First-principles data

S at the Ir(111)/TaN(0001) coincidence interface with N-terminated WC-type TaN, solute replacing the most open Ir atom, one per 1.02 nm², 16:13 surface-cell coincidence, 13.9° rotation, strain on TaN 2.7% and 2.7% by r²SCAN (remark: not checked against measurements; an idealized interface, with no sites tried inside the TaN) -> segregation energy from a substitutional site in bulk Ir (negative if bound) -2.50 eV
ordered Hf₀.₅Zr₀.₅O₂ (Pc), Co_Hf center, polar orthorhombic phase, Hf and Zr in alternate (001) planes, charge -2, spin 3/2, about C1 symmetry, nucleus: O with 1 Zr at 2.05 Å, 1 Hf at 2.07 Å and 1 Co at 2.08 Å, 2.08 Å from the atom with the most spin by HSE06 -> principal ¹⁷O hyperfine value (smallest in size) -9.36 MHz, principal ¹⁷O hyperfine value (middle in size) -9.92 MHz, principal ¹⁷O hyperfine value (largest in size) -16.1 MHz, core-polarization part of the isotropic ¹⁷O hyperfine coupling 1.21 MHz
bare GaN(10-10), reaction AlMe3 → AlMe2* + Me* (dissociative adsorption), 0.99 nm² cell by RPBE//r2SCAN+rVV10 (remark: not checked against measurements) -> adsorption energy before reaction (negative if bound) -0.59 eV, reaction energy (from the separated reactants to the product) -1.52 eV, reaction energy (from the separated reactants to the product, at the best site found) -1.69 eV
F-terminated bixbyite In₂O₃(111) (3.4 F nm⁻²), reaction In* + N2H4(g) → In(N2H4)* at a top In atom (originally bonded to 3 O and 3 F), surface area of 1.78 nm² per cell by HSE06-D3(BJ)//r2SCAN+rVV10 (remark: not checked against measurements; a state may be metastable) -> reaction energy of the ligand's uptake -0.89 eV
rock salt MgO, Vac_O-Ti_Mg associate, charge -1, spin 3/2, about C4v symmetry, nucleus: O with 6 Mg at 2.09 to 2.13 Å, 4.5 Å from the atom with the most spin, mean of 4 alike by PBEsol on HSE06 geometries (remark: not a gapped ground state in this method) -> isotropic ¹⁷O hyperfine coupling a 0.37 MHz, axial ¹⁷O hyperfine coupling b (A∥ = a + 2b) 0.13 MHz, quadrupole coupling eQVzz/h of ¹⁷O 0.08 MHz, net spin on the atom (in its Voronoi cell) -0.001 electrons
Si(111) with each topmost Si atom capped by a single OH group, band of the Mo-O stretch of O bonded to Mo and Si (mixed with the Si-O stretch of O bonded to Mo and Si; bend of OH bonded to Si; one mode per cell) at the reacting site after the step O-H* + MoO2Cl2 → O-MoO2Cl* + HCl, in-plane cell area of 1.2 nm² by r2SCAN+rVV10 (remark: an idealized termination; the product may have lower forms) -> harmonic wavenumber 913 cm-1, harmonic wavenumber with D in place of H 910 cm-1
[Ce(H₂O)₈]³⁺(aq) + NO₃⁻(aq) ⇌ [Ce(NO₃)(H₂O)₇]²⁺(aq) + H₂O, ligand, in any protonation state: nitrate by PBE0-D3(BJ)/SMD//B3LYP-D4 with 12 explicit outer waters (remark: the same calculation in ωB97M-V/SMD missed its lab check; the method's mean absolute error on like measurements is 3.3 log units) -> log10 of the binding constant at 25 °C 3.8
4H-SiC, Cᵢ-Sc_Si associate, at the k site of the Si sublattice, magnetization 1 μB (charge state 0) and 0 μB (charge state -1), metastable geometry in charge state -1 by r²SCAN (remark: such barriers missed their lab check, and real ones can be far lower) -> classical capture barrier from the configuration-coordinate curves (electron capture at charge 0) 0.08 eV, Marcus capture barrier (electron capture at charge 0) 0.07 eV, Marcus capture barrier (hole capture at charge -1) 0.64 eV
O vacancy with added N near the interface of nitrided SiO2 on the polar faces of 4H-SiC, nitrided a-SiO₂ on 4H-SiC(0001), Si face, interface 1, 0.9 Å into the SiO₂ by TASK (remark: one site in one model; one charge is only metastable; its rebonding leaves an atom further out short of a bond; the same calculation in HSE06 missed its lab check) -> transition level above valence band of 4H-SiC (+1/0) -0.65 eV
Rh (Fm3̄m), randomly distributed substitutional Sn on Rh sites, 5.8 for every 100 atomic sites of the perfect crystal by r2SCAN on PBEsol geometries -> rough share of the projected density of states at the Fermi level (on Rh) 99 %, rough share of the projected density of states at the Fermi level (on Sn) 1 %
Ga₂O₃ with an amorphous structure, Ga atom (bonded to 4 O; 3.40 Å from the defect) at an O vacancy holding one H (charge -1; as H on metal; the missing O was bonded to 3 Ga; nearest metals Ga at 2.0 Å, Ga at 2.0 Å, Ga at 2.6 Å, Ga at 2.7 Å and Ga at 3.0 Å) by r²SCAN (remark: not checked against measurements; a learned potential made the glass; metals trap two of the electrons; without the cell's charged background, about 0.2 eV higher per unit of positive charge; with the core hole its sign may differ) -> initial-state Ga 1s binding-energy shift (relative to its element's mean in the defect-free film) -0.03 eV, initial-state Ga 1s binding-energy shift (relative to the same atom without the defect) -0.14 eV
amorphous GeSe, reaction Ge-Ge + CH3OH → Ge-OCH3 + H-Ge of one molecule with one Ge-Ge bond, mean over 3 typical bonds by rev-vdW-DF2 on r2SCAN+rVV10 geometries (remark: barely checked against measurements; a learned potential made the glass; probably about 0.2 eV too low, to judge by coupled cluster on molecules; many such bonds gave no path; at some sites the attacked bond doesn't fully break) -> activation barrier (from the molecule's lowest state beside the bond) 2.00 eV
substitutional Co on the Si site at the coherent C54 TiSi₂(001)/O-terminated α-quartz SiO₂(0001) interface, substituting for Si 0.4 Å from the interface plane, towards the SiO2, one solute atom per 0.59 nm², matched at 1:1 surface cells, rotated by 0.1°, SiO2 strained by -2.9% and -3.4%, with a the shortest axis and c the longest by r²SCAN (remark: not checked against measurements; an idealized interface, with no sites tried inside the SiO2) -> segregation energy from a substitutional site in bulk TiSi2 (negative if bound) -1.43 eV
m-ZrO₂, Ti_Zr-N_O associate, charge +2, spin 1/2, on the O site with 3 Zr at a mean 2.09 Å, about C1 symmetry, nucleus: Zr with 7 O at 2.02 to 2.29 Å, 3.07 Å from the atom with the most spin by r2SCAN on HSE06 geometries (remark: not checked against measurements; the sign means little, as η is near 1) -> quadrupole coupling eQVzz/h of ⁹¹Zr 28.0 MHz
aqueous H₂O₂ + NH₃ oxidation of the Si–H bond of SiF₃-H, 3 extra waters included explicitly, relative to the preassociated etchant at 1 M, multistep oxidation path by ωB97M-V/C-PCM//B3LYP-D4 (remark: this method missed its lab check; the change with temperature is unreliable; probably too high, as this functional overestimates saddles with a long O-O bond) -> log10 of the Eyring rate per bond in s⁻¹ (80 °C, 1 mol/L of preassociated etchant) 0.1
clean β-Si₃N₄(101̄0) surface, surface Si atom (bonded to 3 N, and to C of the adsorbate; 0.5 Å above the adsorbate-free surface's top heavy atom; one of 2 alike) beside reacted AlMe3 (split into CH3Al (on N) and 2 × CH3 (on Si)), at a coverage of 0.76/nm² by r2SCAN on r2SCAN+rVV10 geometries (remark: other products may be lower) -> Bader charge of Si (ground state) 3.02 e, Bader charge of Si (with the core hole, counting its charge) 2.73 e, range of the initial-state Si 2p3/2 shifts over the like atoms (highest less lowest) 0.06 eV
amorphous 3:2:1 indium-gallium-zinc oxide, O atom (bonded to 2 In, 1 Ga and 1 Zn; 2.88 Å from the defect) at an O vacancy with one H 2.3 Å away (charge -1; as H on metal; the missing O was bonded to 2 In and 2 Ga; the metals nearest to the vacant site are In at 1.8 Å, Ga at 2.2 Å, In at 2.4 Å, Ga at 2.4 Å and In at 2.8 Å) by r²SCAN (remark: not checked against measurements; a learned potential made the glass; metals trap two of the electrons, and in HSE06 such forms are almost never as stable as charge +1; without the cell's charged background, about 0.2 eV higher per unit of positive charge; with the core hole its sign may differ) -> initial-state O 1s binding-energy shift (relative to its element's mean in the defect-free film) -0.03 eV, initial-state O 1s binding-energy shift (relative to the same atom without the defect) 0.36 eV
α-cristobalite SiO2(101) with 4.9 single silanols per nm², band of the O-H stretch of hydrogen-bonded OH bonded to Ge (one mode per cell) at the reacting site after the step Ge-O-H* + HfCl4 → Ge-O-HfCl3* + HCl (earlier: GeCl4 binds at O-H and loses Cl as HCl, then H2O replaces the grafted group's Cl with OH, releasing HCl (three times)), 1.6 nm² cell by PBEsol (remark: the product may have lower forms) -> mean length of the stretching bonds 1.013 Å
zinc blende GaAs (F4̄3m), Rh_Ga center, most favourable atomic arrangement for each defect charge by DD-r2SCAN (remark: the spin is unsure) -> transition level above valence band (+1/0) 0.39 eV, pressure coefficient of the transition level's height above the valence band (+1/0) 0 meV/GPa, pressure coefficient of the transition level's depth below the conduction band (+1/0) 114 meV/GPa
reaction Ni(Me-amd)2* → Ni(Me-amd)* + Me-amd* on Ni/Si-terminated NiSi(111) precovered with 7.8 Ni per nm², 1.54 nm² cell, Me-amd: N,N'-dimethylacetamidinate by harmonic transition-state theory on RPBE//rev-vdW-DF2 (remark: the surface itself rearranges; the saddle has no imaginary mode on a rigid slab; may be too fast, as any rise to the separated fragments isn't counted) -> log10 of the forward rate constant in s⁻¹ (200 °C) 3.6, log10 of the forward rate constant in s⁻¹ (300 °C) 5.0, log10 of the forward rate constant in s⁻¹ (400 °C) 6.0
MoC (P-6m2), Ge migration by the interstitial mechanism by RPBE on r2SCAN geometries (remark: not checked against measurements) -> migration barrier (within the (001) plane) 1.56 eV, upper bound on the migration barrier (in all three dimensions) 4.47 eV, solution energy at the highest saddle (against bulk Ge) 8.56 eV, energy of the true interstitial above the lowest form, where it takes a host atom's site 0.84 eV, migration barrier as a true interstitial, never resting on a host atom's site 3.58 eV
Os (P6₃/mmc), vacancy-mediated Sc diffusion, replacing osmium, with an osmium-site vacancy as its partner by r²SCAN (remark: not checked against measurements) -> migration barrier (within the (001) plane) 3.14 eV, upper bound on the migration barrier (in all three dimensions) 3.24 eV, top of the highest hop in which the guest moves (above the lowest guest-vacancy pair) 1.11 eV, solute-vacancy binding energy (positive if they attract) 0.39 eV
amorphous ternary oxide containing gallium and zinc in a mole ratio of 2 to 1, 14 non-hydroxyl O atoms (those within 4 Å of the defect) at interstitial H (charge -1; as a hydroxyl; nearest metals Zn at 2.3 Å, Ga at 2.4 Å, Ga at 2.5 Å, Zn at 2.6 Å and Ga at 3.3 Å) by r²SCAN (remark: not checked against measurements; a learned potential made the glass; it may ionize in a larger cell; metals trap two of the electrons; without the cell's charged background, about 0.2 eV higher per unit of positive charge) -> mean initial-state O 1s binding-energy shift (relative to the same atoms without the defect) -0.10 eV
the aqueous cleavage of the Si-C bond of Si(OH)3-CH3 (a cluster model of a low-k organosilicate) by OH⁻, 6 further explicit waters, etchant at 1 mol/L, associative path by r2SCAN-D4/SMD//B3LYP-D4 (remark: this method missed its lab check) -> Gibbs energy of the reactant complex relative to the separated reactants (25 °C) -15.7 kJ/mol, Gibbs energy of the first transition state relative to the separated reactants (Si-O forms and H transfer, 25 °C) 52.7 kJ/mol, Gibbs energy of the intermediate relative to the separated reactants (adduct, 25 °C) 35.9 kJ/mol, Gibbs energy of the second transition state relative to the separated reactants (Si-C breaks and H transfer, 25 °C) 125.2 kJ/mol, Gibbs energy of the product complex relative to the separated reactants (25 °C) -107.4 kJ/mol
rutile TiO₂ with 1 Ti replaced by Sc and 1 interstitial lithium in a supercell of 16 formula units, lowest-energy configuration in the search, zero-stress geometry, symmetry P1, a ≤ b along the parent rutile axes by LDA (remark: the same calculation in PBEsol on the r2SCAN+rVV10 structure missed its lab check; the rutile cell can't hold a distortion that may lower it) -> optical permittivity along a 6.95, optical permittivity along b 7.00, optical permittivity along c 8.27
a-InGaZnO₄ model prepared by cooling at 3 K/ps, O atom (bonded to 2 In and 2 Zn; 3.27 Å from the defect) at an O vacancy holding one H (charge +1; as H on metal; the missing O was bonded to 1 In, 1 Ga and 1 Zn; nearest metals Zn at 1.8 Å, In at 2.0 Å, Ga at 2.5 Å, Ga at 3.3 Å and In at 3.7 Å) by HSE06 on r2SCAN geometries (remark: such values missed their lab check; a learned potential made the glass) -> quadrupole coupling C_Q of ¹⁷O 4.10 MHz
the aqueous cleavage of the Si-Ge bond of Si(GeH3)(OH)F-GeH3 (a cluster model of SiGe) by OH⁻, 3 further explicit waters, etchant at 1 mol/L, associative path by PBE0-D3(BJ)/SMD//B3LYP-D4 (remark: this method missed its lab check) -> Gibbs energy of the reactant complex relative to the separated reactants (25 °C) -20.8 kJ/mol, Gibbs energy of the first transition state relative to the separated reactants (Si-O forms and 2 H transfers, 25 °C) 22.3 kJ/mol, Gibbs energy of the first intermediate relative to the separated reactants (adduct, 25 °C) -17.3 kJ/mol, Gibbs energy of the second transition state relative to the separated reactants (Si-Ge breaks, 25 °C) -13.5 kJ/mol, Gibbs energy of the second intermediate relative to the separated reactants (with the bond broken and a new group on the center, 25 °C) -41.1 kJ/mol, Gibbs energy of the third transition state relative to the separated reactants (H transfer, 25 °C) -38.0 kJ/mol
the gas-phase ion-pair formation e⁻ + Co(vtms)(CO)(NO) → Co(vtms)(CO)⁺ + NO⁻ + e⁻, vtms: vinyltrimethylsilane by r2SCAN-D4//ωB97X-D3(BJ) (remark: not checked against measurements) -> thermochemical threshold energy at 0 K 8.70 eV
amorphous In-Ga-Zn oxide (In:Ga:Zn = 2:1:3), In atom (with a share of the trapped electrons; neighbours O at 2.14, 2.16, 2.22 and 2.56 Å; nearest metal Zn at 2.81 Å; 1.44 Å from the defect) at an O vacancy (charge 0; the missing O was bonded to 1 In and 3 Zn; nearest metals In at 1.4 Å, Zn at 1.9 Å, Zn at 2.0 Å, Zn at 2.2 Å and Zn at 3.2 Å) by HSE06 on r2SCAN geometries (remark: such values missed their lab check, which had only other elements; a learned potential made the glass; the sign means little, as η is near 1) -> quadrupole coupling C_Q of ¹¹⁵In 245 MHz, field-gradient asymmetry η 0.93
non-crystalline HfO₂ on top of a single WSe₂ monolayer, O vacancy (charge +2; 4.2 Å into the amorphous HfO2 from the interface; nearest its centre are O at 1.1 Å, O at 1.9 Å and Hf at 2.0 Å) in a stack by PBEsol on HSE06+D3(BJ) geometries (remark: atoms' shifts narrowly missed their lab check; one small model of the interface; atoms move off their sites) -> initial-state O 1s binding-energy shift caused by the defect (one atom 2.5 Å from the defect's centre) 0.29 eV, initial-state O 1s binding-energy shift caused by the defect (one atom 2.9 Å from the defect's centre) 0.12 eV, initial-state O 1s binding-energy shift caused by the defect (one atom 3.0 Å from the defect's centre, the lower in value of 2 sorts there) 0.39 eV, initial-state O 1s binding-energy shift caused by the defect (one atom 3.0 Å from the defect's centre, the higher in value of 2 sorts there) 0.51 eV, initial-state Hf 4f binding-energy shift caused by the defect (one atom 3.1 Å from the defect's centre) 0.69 eV, initial-state O 1s binding-energy shift caused by the defect (one atom 3.1 Å from the defect's centre) -0.12 eV
reaction Sc(Me-amd)3* → Sc(CH3NC(CH3)NCH2)(Me-amd)2* + H* on Al/Sc-terminated Al3Sc(111) precovered with 2.0 Me-amd per nm², 2.03 nm² cell, Me-amd: N,N'-dimethylacetamidinate by RPBE//rev-vdW-DF2 (remark: the layer rearranges into a higher form than its reference, and a lower one may exist; any barrier to entering the layer is left out) -> energy of the transition state relative to the gas-phase reactant 3.74 eV
wurtzite AlN, Co_Al center, charge 0, spin 2, about Cs symmetry, nucleus: Al with 4 N at 1.89 to 1.90 Å, 3.11 Å from the atom with the most spin, mean of 2 alike by r2SCAN on HSE06 geometries (remark: the sign means little, as η is near 1) -> quadrupole coupling eQVzz/h of ²⁷Al 1.28 MHz